| formula | system | functional | remark | result |
|---|---|---|---|---|
| OH-terminated amorphous Al2O3 (7.2 OH nm⁻²) | reaction PhCOOH → C7H5O2* + H* (by O-H scission; PhCOOH = benzoic acid), lateral cell area: 1.11 nm² | r2SCAN+rVV10 | not checked against measurements; one patch of a glass that a learned potential made; other bonds change too; the slab has a lower form | adsorbed-product state energy with respect to the isolated reactants (with annealing of the surface) -1.73 eV |
| gaseous SiEt(OMe) | name: ethyl(methoxo)silicon | ωB97M-V without VV10//ωB97X-D3(BJ) | - | dipole moment 0.67 D |
| aqueous Si(GeH3)3-GeH3 + HF reaction (Si–Ge cleavage, SiGe cluster model) | associative pathway, 3 additional explicit waters, etchant concentration 1 mol/L | LC-ωPBE-D3(BJ)/SMD//B3LYP-D4 | this method missed its lab check | free energy of the pre-reaction complex with respect to the isolated reactants at 25 °C 26.2 kJ/mol; Gibbs free energy of the first transition state (Si-F bond formation and 2 H transfers) relative to the separated reactants at 25 °C 114.5 kJ/mol; ΔG(INT1, adduct) at 25 °C relative to separated reactants 98.7 kJ/mol; relative Gibbs energy ΔG of INT2 (bond cleaved, incoming group bound to the central atom, 25 °C, separated reactants as zero) 126.8 kJ/mol; ΔG‡ of TS3 (step with 2 H transfers) with respect to the separated reactants at 25 °C 130.5 kJ/mol; Gibbs free energy change from the separated reactants to the product complex at 25 °C -6.3 kJ/mol |
| loss of H from the side group of cyclo[C(C(CH)(CH3))CHCHC(CH2)CHCH]* to the surface, giving cyclo[C(C(C)(CH3))CHCHC(CH2)CHCH]* + H*, on Ru(0001) | - | harmonic transition-state theory on rev-vdW-DF2 | this method missed its lab check on barriers | log10(k_1/s⁻¹), forward step, T = 200 °C 11.0; log10(k_1/s⁻¹), forward step, T = 300 °C 11.3; log10(k_1/s⁻¹), forward step, T = 400 °C 11.6; log₁₀(k_−1/s⁻¹), reverse step, per site with θ = 1 for each reacting adsorbate, T = 300 °C 7.8 |
| amorphous Si3N4, surface groups: 4.3 NH2/nm² + 4.3 NH/nm² | (cyclopentadienyl)tris(dimethylamido)hafnium adsorbed on a full inhibitor layer of acetylacetone (enol) (bound by Hacac + NH2* → C5H7O2* + NH3; 3.4 per nm²), less one molecule per cell,, lateral cell area: 1.16 nm² | HSE06-D3(BJ)//r2SCAN+rVV10 | not checked against measurements; one patch of a glass that a learned potential made; the slab has a lower form | molecular adsorption energy (negative if bound) -0.88 eV |
| gas-phase ion-pair formation e⁻ + MgCl(NHtBu) → Mg(NHtBu)⁺ (rearranged) + Cl⁻ + e⁻ | - | B2GP-PLYP-D3(BJ)//ωB97X-D3(BJ) | not checked against measurements | thermochemical onset at 0 K 7.93 eV |
| (-111) facet of monoclinic ZrO2 hydroxylated to 4.5 bridging OH sites per nm² | band of the bend of OH bonded to two Zr (the higher in wavenumber of 2 such; 6 modes per cell), lateral cell size 1.3 nm² | rev-vdW-DF2 | not checked against measurements | IR intensity per cell with the field normal to the surface 81 km/mol |
| a-InGaZnO4 | In atom (neighbours O at 2.11, 2.15, 2.21 and 2.37 Å; H at 1.73 Å; nearest metal Zn at 3.06 Å; 1.73 Å from the defect) at interstitial H (charge -1; as H on metal; nearest metals In at 1.7 Å, Ga at 2.4 Å, In at 2.6 Å, In at 3.1 Å and In at 3.2 Å) | r2SCAN ΔSCF | not checked against measurements; a learned potential made the glass; usually not the lowest form at this charge; without the cell's charged background, about 0.2 eV higher per unit of positive charge | E_B(In 3d) − ⟨E_B(In 3d, defect-free film)⟩ -0.16 eV |